First-principles data

BEEF-vdW on rescaled rev-vdW-DF2 geometries predicts that inward diffusion of C at the stepped Mo(321) surface (1.8 C atoms/nm², from its most stable site on the surface to that up to 2.15 Å deep) has a ZPE-uncorrected overall barrier of 1.77 eV.

RPBE//r2SCAN+rVV10 gives the etch step (*Ge)GeH3 + H(g) → *Ge• + GeH4(g) (H• breaking the last Ge-Ge back bond; once the site has reacted with 2 H2) on H-terminated Si0.5Ge0.5(100)-(2×1) surface with one H per dimer atom (periodic surface cell, 1.22 nm² in area) (remark: r2SCAN+rVV10 missed its lab check on barriers; its electronic state is in doubt; no saddle was found; one random arrangement of the alloy; semilocal DFT tends to lower or remove radicals' barriers) a largest cumulative energy rise from any state to a later one on the reaction and desorption pathway of 0.00 eV.

RPBE on rescaled rev-vdW-DF2 geometries gives diffusion of subsurface H toward the Al-terminated Al3Ta(110) surface (7 H adatoms per cell (10.0 nm⁻²), the most weakly bound one resurfacing from its preferred site at most 2.15 Å deep to its preferred surface site while the rest remain adsorbed) (remark: not checked against measurements) a ZPE-uncorrected overall barrier of 0.22 eV.

RPBE on rescaled rev-vdW-DF2 geometries predicts that outward diffusion of N at the stepped Ir(211) surface (1.4 N atoms/nm², from its most stable site up to 2.15 Å deep to that on the surface) has a ZPE-uncorrected overall barrier of 0.12 eV.

RPBE on rescaled rev-vdW-DF2 geometries predicts that inward migration of C at the C54-TiSi2(111) surface with Si termination (axes a < b < c, 1.5 C atoms/nm², from its most stable site on the surface to that up to 2.15 Å deep) (remark: not checked against measurements; the clean surface is partly reconstructed; a host atom moved far off its site) has a ZPE-uncorrected overall barrier of 1.47 eV.

rev-vdW-DF2 predicts that diffusion of subsurface H toward the Pt(111) surface (14.8 hydrogen adatoms per square nanometer (7 per cell), all left on the surface but the most weakly bound, which reaches its best buried site no deeper than 2.15 Å from its best site 2.15 to 4.3 Å down) (remark: not checked against measurements) has a ZPE-uncorrected overall barrier of 0.07 eV, a zero-point vibrational energy (ZPVE) correction to the barrier height of -0.01 eV and a pre-exp. factor (300 °C) of 9.5e+12 s⁻¹.

rev-vdW-DF2//r2SCAN+rVV10 predicts that the reaction O-H* + Ti(OiPr)4 → O-Ti(OiPr)3* + iPrOH (first ligand exchange) on hydroxylated m-HfO2(001) with 7.6 bridging OH groups per nm² (slab model with a 1.06 nm² lateral cell) (remark: r2SCAN+rVV10 missed its lab check on barriers; a lower path may exist) has a max(E_j − E_i) over all states i and later states j of the reaction path, including the desorbed state of 0.55 eV.

r2SCAN+rVV10 on rescaled rev-vdW-DF2 geometries predicts that H diffusion into the Si-terminated NiSi2(111) surface (H overlayer of areal density 9.8 nm⁻² (5 atoms per cell), most weakly held atom penetrating from its optimal site no more than 2.58 Å beneath the surface to its optimal site 2.58 to 5.16 Å beneath it, remainder left adsorbed) (remark: not checked against measurements) has a ZPE-uncorrected overall barrier of 0.56 eV.

BEEF-vdW on rescaled rev-vdW-DF2 geometries predicts that diffusion of subsurface N toward the Rh(111) surface (6 N adatoms per cell (10.6 nm⁻²), the most weakly bound one resurfacing from its preferred site at most 2.15 Å deep to its preferred surface site while the rest remain adsorbed) (remark: not checked against measurements; the saddle leads to a state with a displaced host atom) has a ZPE-uncorrected overall barrier of 1.07 eV.

rev-vdW-DF2 predicts that diffusion of subsurface H toward the Al/Rh-terminated RhAl(110) surface (8 H adatoms per cell (10.6 nm⁻²), the most weakly bound one resurfacing from its preferred site at most 2.15 Å deep to its preferred surface site while the rest remain adsorbed) (remark: not checked against measurements) has a ZPE-uncorrected overall barrier of 0.04 eV.

rev-vdW-DF2//r2SCAN+rVV10 gives the etch step *CoCl2 + *Cl → CoCl3(g) (the Co is an adatom, and takes Cl from the terrace) on Co(0001) whose terrace holds 1.2 Cl atoms per nm² (periodic surface cell, 0.84 nm² in area) (remark: not checked against measurements; a higher saddle may lie on the way; the open-shell product is less sure; the saddle may be that of another motion) a largest cumulative energy rise from any state to a later one on the reaction and desorption pathway of 4.33 eV.

ωB97M-V//r2SCAN+rVV10 predicts that the reaction O-H* + Sn(tBu)(NMe2)3 → O-Sn(tBu)(NMe2)2* + HNMe2 (first ligand exchange) on α-cristobalite SiO2(101) with single silanols (one OH per surface Si) at 4.9 per nm² (slab model with a 1.63 nm² lateral cell) (remark: r2SCAN+rVV10 missed its lab check on barriers; no saddle was found; the barrier from the intact adsorbed state is unknown) has a max(E_j − E_i) over all states i and later states j of the reaction path, including the desorbed state of 0.43 eV.

rev-vdW-DF2 predicts that inward diffusion of O at the Al-terminated γ-TiAl(110) surface (indices of the four-atom cell, 1.5 O atoms/nm², from its most stable site up to 2.15 Å deep to that 2.15 to 5 Å deep) (remark: not checked against measurements) has a ZPE-uncorrected overall barrier of 1.42 eV, a zero-point vibrational energy (ZPVE) correction to the barrier height of -0.03 eV and a pre-exp. factor (300 °C) of 8.1e+12 s⁻¹.

r2SCAN+rVV10 on rescaled rev-vdW-DF2 geometries predicts that inward diffusion of B at the Si-terminated CoSi2(111) surface (2.0 B atoms/nm², from its most stable site up to 2.58 Å deep to that 2.58 to 5.16 Å deep) (remark: not checked against measurements; the thin clean slab is slightly more stable with its upper planes slid; metastable, as a structure with a displaced host atom lies over 1 eV lower) has a ZPE-uncorrected overall barrier of 0.56 eV.

RPBE//r2SCAN+rVV10 gives the etch step *Zr + *OH + HF(g) + H2O(g) → *Zr-F + H2O(g) + H2O(g) (HF turning OH into H2O, with H2O as the proton's relay) on hydroxylated m-ZrO2(-111) (4.5 bridging OH nm⁻²) (periodic surface cell, 1.33 nm² in area) (remark: not checked against measurements; no saddle was found; the barrier from the intact adsorbed state is unknown) a largest cumulative energy rise from any state to a later one on the reaction and desorption pathway of 0.91 eV.

BEEF-vdW on rescaled rev-vdW-DF2 geometries predicts that diffusion of subsurface O toward the Al/Co-terminated CoAl(110) surface (O areal density 1.5 nm⁻², from the energetically preferred site 2.15–4.3 Å below the surface to that in the top 2.15 Å) (remark: not checked against measurements) has a ZPE-uncorrected overall barrier of 0.02 eV.

RPBE on rescaled rev-vdW-DF2 geometries gives penetration of atomic carbon into the silicon-terminated (112) surface of tetragonal-phase WSi2 (1.2 × 10¹⁴ C atoms/cm², from the preferred adsorption site to the preferred site up to 2.15 Å below the surface) (remark: not checked against measurements; a lower route may have been missed) a ZPE-uncorrected overall barrier of 1.27 eV.

r2SCAN+rVV10 gives the ligand transfer F* + SiHCl(CH3)2 → Cl* + SiHF(CH3)2, which hands Cl to a top Al atom (originally bonded to 5 F) on α-AlF3(01-12), five-coordinated site (periodic surface cell, 1.92 nm² in area) (remark: this method missed its lab check on barriers; the ligand ends on another atom) a largest cumulative energy rise from any state to a later one on the reaction and desorption pathway of 1.07 eV.

rev-vdW-DF2 gives N diffusion into the Cu(100) surface (1.7 × 10¹⁴ N atoms/cm², from the preferred adsorption site to the preferred site up to 2.15 Å below the surface) a ZPE-uncorrected overall barrier of 1.82 eV, a zero-point vibrational energy (ZPVE) correction to the barrier height of -0.02 eV and a pre-exp. factor (300 °C) of 6e+12 s⁻¹.

r2SCAN+rVV10 predicts that the reaction GeH4(g) + Cl* → GeH3* + HCl(g) (exchange with a surface group; the two bonds swap partners) at a surface Si atom on Cl-covered Si(110) (1.25 nm² cell) (remark: not checked against measurements; includes a rearrangement after desorption; includes the strain of a crowded layer) has a max(E_j − E_i) over all states i and later states j of the reaction path, including the desorbed state of 3.54 eV.

RPBE//r2SCAN+rVV10 gives the etch step (*Ge)2(*GeH)GeH + CF3(g) → (*Ge)2(*GeH)Ge• + CHF3(g) (CF3• taking H) on Ge(100)(2×1) with two H atoms per dimer (one on each Ge) (simulation box with 1.28 nm² in-plane area) (remark: r2SCAN+rVV10 missed its lab check on barriers; no saddle was found; semilocal DFT tends to lower or remove radicals' barriers) a max(E_later − E_earlier) over all pairs of states on the reaction pathway, desorption included of 0.00 eV.

rev-vdW-DF2 gives diffusion of subsurface N toward the Ni/Si-terminated NiSi(111) surface (axes b < a < c, the most weakly bound atom of an adsorbed layer of 10.4 N atoms/nm² (8 per cell), with the others left on the surface, from its most stable site 2.15 to 4.3 Å deep to that up to 2.15 Å deep) (remark: not checked against measurements; a whole plane shifted sideways, so it may depend on the slab's size) a ZPE-uncorrected overall barrier of 0.85 eV, a zero-point vibrational energy (ZPVE) correction to the barrier height of -0.03 eV and a pre-exp. factor (300 °C) of 7.6e+12 s⁻¹.

rev-vdW-DF2 predicts that outward diffusion of N at the Si-terminated hexagonal MoSi2(10-11) surface (1.4 N atoms/nm², from its most stable site up to 2.15 Å deep to that on the surface) (remark: not checked against measurements) has a ZPE-uncorrected overall barrier of 0.17 eV, a zero-point vibrational energy (ZPVE) correction to the barrier height of -0.03 eV and a pre-exp. factor (300 °C) of 7.7e+12 s⁻¹.

HSE06-D3(BJ)//r2SCAN+rVV10 predicts that the reaction O-H* + Hf(NMe2)4 → O-Hf(NMe2)3* + HNMe2 (first ligand exchange) on hydroxylated MgO(111) bearing 13.1 bridging OH groups per nm² (slab model with a 0.91 nm² lateral cell) (remark: r2SCAN+rVV10 missed its lab check on barriers; crowded by its periodic images; includes a rearrangement after desorption) has a max(E_j − E_i) over all states i and later states j of the reaction path, including the desorbed state of 0.35 eV.

r2SCAN+rVV10 on rescaled rev-vdW-DF2 geometries predicts that inward diffusion of C at the Ru(10-10) surface (1.4 C atoms/nm², from its most stable site up to 2.15 Å deep to that 2.15 to 4.3 Å deep) has a ZPE-uncorrected overall barrier of 2.21 eV.

BEEF-vdW on rescaled rev-vdW-DF2 geometries gives diffusion of subsurface C toward the Al-terminated RuAl(100) surface (C areal density 1.4 nm⁻², from the energetically preferred site 2.15–4.3 Å below the surface to that in the top 2.15 Å) (remark: not checked against measurements) a ZPE-uncorrected overall barrier of 2.06 eV.

r2SCAN+rVV10 on rescaled rev-vdW-DF2 geometries gives inward hopping of C atoms at the Al3Sc(111) surface with Al/Sc termination (1.1 × 10¹⁴ C atoms/cm², from the preferred adsorption site to the preferred site up to 2.15 Å below the surface) (remark: not checked against measurements) a ZPE-uncorrected overall barrier of 0.90 eV.